Fe2Co3Pt3 (Pmmm) | r2SCAN | DOS spin polarization near E_F -58.03 % | maximum atom-resolved spin moment 3.297 Bohr magnetons
Ti5Mn4Co(110) (P4/mmm), 4.2 Å film | PBEsol (remark: doubtful) | DOS spin polarization near E_F -33.18 %
ordered Hf0.5Ti0.5NbO4 (C2) | PBEsol (remark: doubtful) | DOS spin polarization near E_F 41.74 %
MgLaYAl, (110) film, about 8 Å thick, with Ce for the outermost La | PBEsol | DOS spin polarization near E_F 60.76 % | maximum atom-resolved spin moment 0.933 Bohr magnetons
NbFeS5 (P2_1/m) | rVV10 (remark: doubtful: the cell's symmetry or starting geometry may have kept it from a lower structure) | DOS spin polarization near E_F 8.96 % | maximum atom-resolved spin moment 0.569 Bohr magnetons
MgFe4Sn6 (I-42m), (100) surface, 9.8 Å film | optB88-vdW (remark: doubtful) | DOS spin polarization near E_F -28.31 %
MnFeAs (F-43m), (110) surface, 3.8 Å film | PBEsol (remark: doubtful: the average over energy may be far from the value at the Fermi level itself, and can even change the other way) | DOS spin polarization near E_F 40.90 %
UCoAl (P-62m) | PBEsol | DOS spin polarization near E_F 48.41 % | maximum atom-resolved spin moment 0.953 Bohr magnetons
cubic Laves phase YbCo2 | PBEsol | DOS spin polarization near E_F -59.97 % | maximum atom-resolved spin moment 1.367 Bohr magnetons
TaMnPt2(100) (I4/mmm), 3.9 Å film | HSE06 | DOS spin polarization near E_F 2.88 % | maximum atom-resolved spin moment 4.563 Bohr magnetons
antiperovskite MgCo3C, Pb-on-Mg substitution (PbMg), 1 in 8 | PBEsol | DOS spin polarization near E_F -20.07 % | maximum atom-resolved spin moment 0.316 Bohr magnetons
Ti2FeRh5B2 (P4/mbm), neutral Rh-site vacancy (VRh) (4-fold site), 40-atom cell | r2SCAN+rVV10 (remark: doubtful) | DOS spin polarization near E_F -8.95 % | total magnetic moment per cell 20.02 Bohr magnetons
L12 MnPt3 | TM (remark: doubtful) | DOS spin polarization near E_F 25.79 %
Rh3Ni4, slab cut parallel to the (001) plane, about 12 Å thick ({100} on the underlying cubic axes), with Co for the outermost Rh | PBEsol | DOS spin polarization near E_F -60.40 %
Co4CuGa5(110) (P4/mmm), 8.0 Å film | r2SCAN+rVV10 (remark: doubtful) | DOS spin polarization near E_F -25.82 %
PtNi2Cu3 (R-3m), (0001) surface, 6.3 Å film | PBEsol (remark: doubtful) | DOS spin polarization near E_F -54.71 %
Mg13Mn(100) (C2/m), 12.3 Å film | PBEsol (remark: not the ground state; doubtful) | DOS spin polarization near E_F -13.73 %
BaFeO3 (Pm-3m), Co substituting for Fe, 12.5% Co | PBEsol (remark: doubtful) | DOS spin polarization near E_F -23.37 %
Fe3As(111) (Pm-3m), 4.1 Å film | LDA (remark: doubtful) | DOS spin polarization near E_F -0.61 %
Fe2Ga2S5, Al-on-Fe substitution (AlFe) in a sheet, 1 in 8 | PBEsol (remark: not the ground state) | DOS spin polarization near E_F -15.93 % | total magnetic moment per cell 10.37 Bohr magnetons | maximum atom-resolved spin moment 2.732 Bohr magnetons
CuCoAs (P4/nmm), Sn-on-As substitution (SnAs), 1 in 8 | r2SCAN (remark: doubtful) | DOS spin polarization near E_F 17.21 % | total magnetic moment per cell 2.935 Bohr magnetons | maximum atom-resolved spin moment 0.424 Bohr magnetons
Ti4NbCo5(101) (P4/mmm), 11.4 Å film | PBEsol | DOS spin polarization near E_F 22.53 %
Ti6CrGa5(001) (Immm), 6.0 Å film | LDA (remark: doubtful) | DOS spin polarization near E_F 2.98 %
Sc4Rh2CoPd (R-3m), neutral Co-on-Pd antisite defect (CoPd), 32-atom cell | r2SCAN | DOS spin polarization near E_F 18.20 % | maximum atom-resolved spin moment 1.400 Bohr magnetons